Formula  Theory  Nearest Te neighbor distance in the transition-state geometry of the most favorable hop [angstrom]  h_TS of the easiest hop (zero at the clean surface's outermost atom) [angstrom]  Bader charge at the saddle point of the lowest-barrier hop [e]  Adatom local spin magnetic moment, magnitude, by Hirshfeld analysis at the saddle of the minimum-barrier hop [μ_B]
single Cr adatom on one-layer MoTe2  r2SCAN+rVV10  2.81  2.16  0.38  5.10